Simulation summary

lithium metatantalate in Pnma, #62 by DFT (PBE) → energy difference ΔE with respect to the R3c phase 108.4 meV/atom